{"formula": "carborundum", "sg": "P6₃mc", "case": "Si-site Ga at the Si-core 90° partial (Shockley type, basal plane), 4H polytype, Burgers vector 1/3⟨1-100⟩, line along ⟨11-20⟩, glide plane (0001), core structure: glide set, with the single-period reconstruction, one defect per 12.3 Å of line", "xc": "DFT (r2SCAN)", "dNN(Ga) at the dislocation core, q = -1 [Å]": 2.02, "Loewdin partial charge of the gallium atom at the dislocation core, for overall defect charge -1 [e]": 0.54, "lowest-energy site to core center distance (q = -1) [Å]": 2.4, "excess Voronoi volume of its most stable site in the clean dislocation core, for charge state -1 [%]": 6.2}
{"formula": "aluminium antimonide", "sg": "F4̄3m", "case": "Al-site Ga in the core of the 30° Al-core Shockley partial, Burgers vector 1/6⟨112⟩, line along ⟨110⟩, glide plane (111), core structure: glide set, with its core atoms paired along the line, one defect per 17.5 Å of line", "xc": "DFT (r2SCAN)", "dNN(Ga) at the dislocation core, q = 0 [Å]": 2.55, "Loewdin partial charge of the gallium atom at the dislocation core, for overall defect charge 0 [e]": -0.24, "lowest-energy site to core center distance (q = 0) [Å]": 0.6, "excess Voronoi volume of its most stable site in the clean dislocation core, for charge state 0 [%]": -3.7}